We ran r2SCAN+rVV10 on Rh_5/TiC(100) (clean surface) (best structure from the search, no reaction with the substrate) (remark: this method missed its lab check; a larger cell may hold a lower, longer shape; rests on an intact structure that is metastable against reacting with the surface) and found that its energy gain per atom on clustering of isolated adatoms (positive if clustering is favourable) is 0.64 eV, its dissociation energy for loss of one atom as an isolated adatom is 0.85 eV, its energy per atom relative to the bulk metal is 0.99 eV, its cohesive energy per atom of the adsorbed cluster, including its bonding to the surface, vs. free atoms (positive = bound) is 4.79 eV and its energy cost of dividing into two surface-bound clusters with 3 and 2 atoms is 0.97 eV. We ran r2SCAN + a Boltzmann size-effect model on body-centered cubic niobium metal ((111)-oriented single crystal, current direction [10-1], completely diffuse boundary scattering at the surfaces) (remark: not checked against measurements; the phonons aren't converged) and found that its resistivity of a 5 nm wide square wire at 295 K is 27.2 micro-ohm cm, its resistivity of a 10 nm wide square wire at 295 K is 23.2 micro-ohm cm and its resistivity of a 20 nm wide square wire at 295 K is 21.3 micro-ohm cm. When Zn_In in InGaZnO4 (IGZO) [P2/m] (Ga and Zn ordered in rows, charge 0, spin 1/2, on the In site with 6 O at a mean 2.19 Å, about C2h symmetry, nucleus: Zn with 4 O at 1.97 to 2.00 Å, 2.0 Å from the atom with the most spin, mean of 4 alike) is calculated with HSE06 (remark: the isotropic part lacks core polarization), the ⁶⁷Zn isotropic hyperfine interaction A_iso is -9.59 MHz and the b(⁶⁷Zn) (hyperfine convention A∥ = a + 2b) is 1.29 MHz. We ran RPBE//rev-vdW-DF2 on the H-transfer step from adsorbed CH3CHC to the Mo(321) surface, CH3CHC* → CH2CHC* + H* (remark: not checked against measurements) and found that its energy of reaction with all species adsorbed separately is -0.91 eV. When AlMe2Cl adsorbed on fluorinated monoclinic HfO2(-111), with 18.3 F per nm² (coverage 0.76 per nm², intact) is calculated with rev-vdW-DF2//r2SCAN+rVV10 (remark: not checked against measurements; counts from the monomer, though the vapour can be largely dimers; the surface is metastable, as it has a lower form; a bond of the surface opens), the electronic adsorption energy ΔE_ads, exothermic negative is -1.16 eV. We ran r2SCAN on O on Si's site in diamond cubic Si [Fd-3m] (charge -1, C2v symmetry, local vibrational mode: the highest of 2, an asymmetric Si-O-Si stretch) and found that its harmonic wavenumber ν̃ is 893 cm^-1, its harmonic mode frequency ω (64-site supercell, Brillouin zone sampled at one point) is 878 cm^-1 and its harmonic wavenumber after ¹⁶O → ¹⁸O isotopic substitution of the defect's oxygen is 854 cm^-1. When [WO(C4H4O5)(OH)2](aq) (distorted octahedral, singlet, ligand bound by 1 alcohol O and 2 carboxyl O, protonated at carboxyl O; ligand, in any protonation state: L-malate) is calculated with B3LYP-D4/C-PCM with no outer waters, the bond length from W to the ligand's alcohol O is 1.924 Å, the shortest W–O(carboxyl) bond length is 2.068 angstrom, the maximum W–O(carboxyl) bond distance is 2.404 angstrom, the W–O bond length for the oxo ligand is 1.711 angstrom and the W–OH distance is 1.892 angstrom. When Al(CH3)2I on Al-terminated Al3Ti(110) is calculated with detailed balance with unit sticking on rev-vdW-DF2 (remark: this method missed its lab check on binding energies; an adsorbate has partly split; some starts fell apart, so it may be short-lived), the lg(k_des/s⁻¹) at T = 200 °C is 4.3, the lg(k_des/s⁻¹) at T = 300 °C is 6.6 and the lg(k_des/s⁻¹) at T = 400 °C is 8.2. We ran one-shot HSE06 on r2SCAN+rVV10 orbitals and geometries on an isolated slab with 8 metal-atom layers built from bulk P42/nmc Hf0.5Zr0.5O2 in the (112) orientation (indexed with a = 3.6 Å, b = 3.6 Å, c = 5.2 Å, alternating Hf/Zr layers, coverage of 3 NH3 per 37 Å² surface cell on each side) (remark: not checked against measurements; it may have no barrier to the lower form; rough, as the bare film leaves this phase; only metastable) and found that its ΔE_ads per NH3 vs. the bare slab (exothermic if negative) is -0.702 eV. We ran r2SCAN on ZrO2 (polar orthorhombic Pca2₁) doped with Mn on 3.12% of the cation sublattice and charge-balanced by vacancies on 1.56% of O sites (at zero stress, single quasirandom Zr31MnO63 supercell without domain walls, tensor axes: 1 long axis, 3 along P (P = 0 in fluorite)) (remark: not checked against measurements) and found that its piezoelectric stress constant e33 is -1.30 C m⁻², its piezoelectric stress constant e31 is -1.75 C m⁻², its piezoelectric stress constant e32 is -1.83 C m⁻², its piezoelectric stress constant e15 is -0.27 C m⁻² and its piezoelectric stress constant e24 is 0.70 C m⁻². We ran harmonic transition-state theory on r2SCAN+rVV10//rev-vdW-DF2 on the reaction CCHO* + O* → CCO* + OH* on Ru(10-11) (remark: the same calculation in rev-vdW-DF2 missed its lab check on barriers) and found that its 200 °C forward rate constant per site at unit coverages, log10(k/s⁻¹) is -3.9, its 300 °C forward rate constant per site at unit coverages, log10(k/s⁻¹) is -0.7, its 400 °C forward rate constant per site at unit coverages, log10(k/s⁻¹) is 1.6 and its log₁₀(k_−1/s⁻¹), reverse step, per site with θ = 1 for each reacting adsorbate, T = 300 °C is 0.5. We ran r2SCAN on interstitial H in amorphous Ga2O3 (charge +1, as a hydroxyl whose O is bonded to Ga at 1.83 Å, Ga at 1.94 Å, with the next O 1.54 Å from H) (remark: a learned potential made the glass; this method's wavenumbers just missed their lab check) and found that its harmonic wavenumber of the O–H stretching mode is 2868 cm^-1, its R_O-H is 1.006 angstrom and its QTAIM charge of H is 0.63 e. We ran ωB97X-D3(BJ) on the reactant complex of the gas-phase insertion GeH4 + GeH2 → GeH3GeH3 (singlet) and found that its entropy difference ΔS vs. free reactants (298 K, 1 bar) is -113.4 J/(mol K) and its Σq_Hirshfeld (atoms of reactant 1) is 0.13 e. When O on C's site next to a vacancy of C in C [Fd-3m] (charge -2, spin 1, about Cs symmetry, nucleus: C with 3 C at 1.49 to 1.50 Å, with the most spin) is calculated with DD-PBE0 on HSE06 geometries, the isotropic HFCC for ¹³C is 132 MHz, the dipolar ¹³C hyperfine coupling constant T (A∥ = a_iso + 2T) is 29.1 MHz and the net spin within the atom's Voronoi cell is 0.536 electrons. When an interstitial O2 molecule in amorphous In-Ga-Zn oxide (In:Ga:Zn = 2:1:1) (at a site beside a void where it rests at charge 0 as a triplet O2 molecule, with O bonded to In at 2.61 Å, and O bonded to Zn at 2.30 Å) is calculated with HISS (remark: a learned potential made the glass; not checked against measurements, and a related check on crystals missed; one site in one model; includes a lasting rearrangement of the glass), the effective two-electron correlation energy (U_eff) is 0.46 eV. When gaseous Rh(CO)(PH3) (name: carbonyl(phosphine)rhodium) is calculated with r2SCAN-D4//ωB97X-D3(BJ) (remark: not checked against measurements), the vertical IP is 7.30 eV, the vertical electron affinity is 1.13 eV, the EA_ad is 1.62 eV and the first VDE of the corresponding monoanion is 1.89 eV. When the gas-phase abstraction Sc(MeCp)3 + H → Sc(cyclo[C(CH2)CHCHCHCH])(MeCp)2 + H2 is calculated with transition-state theory with Eckart tunneling on PBE0-D3(BJ)//ωB97X-D3(BJ) (remark: not checked against measurements), the log10 rate constant (cm3 molecule-1 s-1, 100 °C, high-P limit) is -12.7, the log10 rate constant (cm3 molecule-1 s-1, 200 °C, high-P limit) is -12.4, the log10 rate constant (cm3 molecule-1 s-1, 300 °C, high-P limit) is -12.1 and the log10 rate constant (cm3 molecule-1 s-1, 400 °C, high-P limit) is -11.9. When adsorbed CH3NCCH on Al/Co-terminated CoAl(110) is calculated with rev-vdW-DF2, the r_max(C–N), adsorbate-internal bonds is 1.46 angstrom. When an O atom (neighbours In at 2.06 Å (which has 5 O), In at 2.14 Å (5 O), In at 2.19 Å (6 O); 3.16 Å from the defect) at an O vacancy (charge 0; the missing O was bonded to 3 In and 1 Zn; nearest metals In at 2.0 Å, In at 2.4 Å, Zn at 2.6 Å, In at 2.8 Å and Zn at 3.4 Å) in In-Zn-O in the amorphous phase (In:Zn at. ratio 1:1) is calculated with LAK with a full core hole on r2SCAN geometries (remark: such values missed their lab check; a learned potential made the glass), the O K-edge NEXAFS onset shift referenced to the same atom without the defect is -0.74 eV and the centre-of-gravity shift of the O K-edge absorption spectrum with respect to the same atom in the defect-free cell is 0.30 eV. When the etch step (*Ge)2(*GeH)GeH + NH3(g) → (*Ge)(*GeH)GeH(NH2) + *GeH (NH3 breaking the Ge-Ge back bond) on dimerized Ge(100)-(2×1) with one terminal Ge-H bond per dimer atom (supercell cross-section 1.28 nm²) is calculated with transition-state theory on rev-vdW-DF2//r2SCAN+rVV10 (remark: r2SCAN+rVV10 missed its lab check on barriers), the log10 of the elementary-step rate per free surface site in s⁻¹ from the gas at p = 1 Torr and T = 25 °C is -19.8, the log10 of the elementary-step rate per free surface site in s⁻¹ from the gas at p = 1 Torr and T = 250 °C is -10.3, the log10 of the elementary-step rate per free surface site in s⁻¹ from the gas at p = 1 Torr and T = 600 °C is -5.0, the log10 of the forward rate constant (s⁻¹) at 25 °C, starting from the adsorbed reactant is -14.5 and the log10 of the forward rate constant (s⁻¹) at 250 °C, starting from the adsorbed reactant is -3.7. When Hf0.5Zr0.5O2 in the polar orthorhombic Pca2_1 structure with La replacing 12.5% and Ce replacing 6.25% of the cations, charge-balanced by vacancies on 3.12% of the O sites (at zero stress, single quasirandom Hf13Zr13La4Ce2O62 supercell without domain walls, tensor axes: 1 long axis, 3 along P (P = 0 in fluorite)) is calculated with r2SCAN (remark: not checked against measurements; the polar phase is strongly distorted), the elastic stiffness constant C11 is 314 GPa, the elastic stiffness constant C22 is 363 GPa, the elastic stiffness constant C33 is 362 GPa, the elastic stiffness constant C23 is 132 GPa, the elastic stiffness constant C13 is 108 GPa and the elastic stiffness constant C12 is 121 GPa. When Co_Ge in argutite (germania) (most stable geometry for each charge state) is calculated with DD-r2SCAN (remark: not checked against measurements), the Ω_rel at q = 0 is -1.9 Å3. When O in place of one Ni atom 1.4 Å below the Al-terminated NiAl(100) surface (O relaxes off the site) is calculated with r2SCAN+rVV10 on rescaled rev-vdW-DF2 geometries (remark: the same calculation in rev-vdW-DF2 missed its lab check on pure metals; the clean slab may be magnetic), the reaction energy for replacing one Ni with O, consuming H2O(g) and forming H2(g) and ferromagnetic Ni(s) is -1.18 eV. We ran r2SCAN on an O atom (bonded to 2 Ga and 2 Zn; 2.81 Å from the defect) at interstitial H (charge -1; as H on metal; nearest metals Ga at 1.6 Å, Zn at 1.9 Å, Zn at 2.6 Å, Ga at 2.7 Å and Ga at 3.1 Å) in amorphous 1:3:6 indium-gallium-zinc oxide (remark: such values missed their lab check; a learned potential made the glass; usually not the lowest form at this charge) and found that its ¹⁷O C_Q is 1.35 MHz and its asymmetry η_Q of the quadrupole coupling tensor is 0.53. When aqueous-phase acidic hydrolysis of the silicon–nitrogen bond by H3O⁺ in silicon nitride modeled as the Si(OH)3-NH2 cluster (1 M etchant, 2 more waters treated explicitly, associative channel) is calculated with LC-ωPBE-D3(BJ)/SMD//B3LYP-D4 (remark: this method missed its lab check; ωB97M-V's Si-N barriers are far below those from measured etch rates), the overall free-energy barrier ΔG‡ (25 °C, largest climb from the reactants or any earlier minimum) is 36.6 kJ/mol and the common logarithm of the transition-state theory (TST) rate per bond per second in 1 molar etchant at 25 °C is 6.4. We ran r2SCAN+rVV10//rev-vdW-DF2 on Ta(CH3)3Cl2_ad on N-term. ε-TaN(10-11) (remark: the same calculation in rev-vdW-DF2 missed its lab check on binding energies; some starts fell apart, so it may be short-lived) and found that its ΔG_ads (harmonic approximation, 200 °C, 10 Pa) is -2.17 eV, its ΔG_ads (harmonic approximation, 300 °C, 10 Pa) is -1.84 eV and its ΔG_ads (harmonic approximation, 400 °C, 10 Pa) is -1.51 eV. We ran ωB97M-V/SMD//B3LYP-D4 with 12 explicit outer waters plus a DLPNO-CCSD(T) correction found without them on the aqueous complexation of [ReO3(OH)(H2O)] by H4SiO4 to produce [ReO3(H3SiO4)(H2O)2] (ligand, in any protonation state: silicate) (remark: not checked against measurements, and ωB97M-V/SMD's mean absolute error on binding constants is 1.8 log units; a species may have a lower form) and found that its decadic logarithm of K_eq at 25 °C is -0.2. When the gas-phase reaction Al(CH3)3 + Si(O)(OSiH3)3 → Al(CH2)(CH3)2 + Si(OH)(OSiH3)3 (second reactant: a molecular model of a non-bridging oxygen, which is an Si-O radical; surface modeled: silica) is calculated with CCSD(T)//ωB97X-D3(BJ) (remark: not checked against measurements; the pair has a much lower bound form, so the molecule may stay on the site instead), the reaction enthalpy ΔH_r (298 K) is -107.6 kJ/mol. When an O atom (bonded to 1 In and 3 Zn; 2.83 Å from the defect) at interstitial H (charge -1; as H on metal; nearest metals In at 1.8 Å, Zn at 2.1 Å, In at 2.6 Å, Zn at 2.8 Å and In at 3.0 Å) in amorphous 4:1:1 indium-gallium-zinc oxide is calculated with LAK on r2SCAN geometries (remark: such values missed their lab check; a learned potential made the glass; usually not the lowest form at this charge), the ¹⁷O C_Q is -1.58 MHz. When the gas-phase dissociative electron attachment e⁻ + MoCl2(NCMe)2 → MoCl(NCMe)2⁻ (rearranged) + Cl (NCMe: acetonitrile) is calculated with PBE0-D3(BJ)//ωB97X-D3(BJ) (remark: not checked against measurements), the thermochemical reaction threshold ΔE(0 K) is 2.23 eV. When an added Cu atom in a-MgSiO3 (averaged over the lowest-energy site in each cell) is calculated with HSE06 on r2SCAN geometries (remark: not checked against measurements; a learned potential made the glass), the (+2/+1) charge transition level above the VBM is 1.14 eV and the (+1/-1) charge transition level above the VBM is 4.39 eV. We ran PBEsol on Ga,Nb-codoped polar orthorhombic Hf0.5Zr0.5O2 (Pca2₁) with 12.5% Ga and 12.5% Nb on the cation sites (zero stress, single Hf12Zr12Ga4Nb4O64 SQS, lowest-energy unconstrained switching path found, 32 f.u. reversed) (remark: not checked against measurements; the saddle is unconfirmed) and found that its polarisation switching barrier is 6.3 meV per formula unit.